DFT results

LaYNi8Ge2 (Immm) by DFT (r2SCAN) → volume per atom 14 Å³ per atom
Ta3V2N5 (P-6m2) by DFT (r2SCAN) → volume per atom 10 Å³ per atom
MgHg4S4Se (R3m), biaxially strained by +1.6% in the (0001) plane by hybrid DFT (HSE06) → volume per atom 26 Å³ per atom
Zr4GeC2As (P-6m2) by HSE03 → volume per atom 16 Å³ per atom
Cd4Hg2Se2Te3S (C2) by Stillinger-Weber (force field) → volume per atom 30 Å³ per atom
Ba2TaO4 (I4/mmm), under an applied pressure of 6 GPa by OFR2 → volume per atom 15 Å³ per atom
BaCaZn2Al2 (P-3m1) by DFT (r2SCAN) → volume per atom 25 Å³ per atom
ScAg2Si2 (I4/mmm) by hybrid DFT (HSE06) → volume per atom 17 Å³ per atom